First-principles data

| Formula | System | Method | Remark | Result |
|---|---|---|---|---|
| tetragonal (P42/nmc) Hf$_{0.5}$Zr$_{0.5}$O$_2$ co-doped with 6.25 at.% Sc and 3.12 at.% W (cation basis) | 0 GPa, Zr$_{15}$Hf$_{14}$Sc$_2$WO$_{64}$ quasirandom supercell, single configuration | r2SCAN meta-GGA | the same calculation in r2SCAN+rVV10 missed its lab check | energy difference from the polar Pca2_1 phase, E − E(Pca2_1) 45.8 meV per formula unit |
| disilicon dinitride oxide | O recoil, sinoite structure, axes c < b < a, PKA bonded to 2 Si, 200-atom supercell, 0 K, recoil about 3° off the line of one of its bonds, towards that neighbour, 3° from the nearest bond direction, 84° from the c axis, impact parameter 0.1 Å to the Si atom 1.6 Å ahead | r2SCAN molecular dynamics | this method missed its lab check in oxides; the pseudopotentials are a few % off in the closest collision; a lower window of damage may have been missed; from the kinematics of one head-on collision with a free atom | minimum incident H ion energy to transfer the threshold displacement energy (any surviving defect) 220 eV; minimum incident He ion energy to transfer the threshold displacement energy (any surviving defect) 76.7 eV; minimum incident B ion energy to transfer the threshold displacement energy (any surviving defect) 51.0 eV; minimum incident F ion energy to transfer the threshold displacement energy (any surviving defect) 49.5 eV; minimum incident Ar ion energy to transfer the threshold displacement energy (any surviving defect) 60.1 eV; minimum incident As ion energy to transfer the threshold displacement energy (any surviving defect) 84.7 eV |
| hydroxylated monoclinic HfO2(-111), with 2.3 terminal OH, 2.3 bridging OH and 2.3 H2O per nm² | intact adsorbed EtOH, coverage 0.76 per nm² | r2SCAN on r2SCAN+rVV10 geometries | - | adsorbate-induced VL shift vs. the surface before adsorption -0.49 eV |
| bare rutile SnO2(110) | ligand transfer O* + BF3 → O-BF2* + F*, which hands F to a top Sn atom (originally bonded to 5 O), 1.29 nm² cell | rev-vdW-DF2//r2SCAN+rVV10 | not checked against measurements; sensitive to the slab's thickness | ΔE (separated reactants → product, best site) -1.42 eV |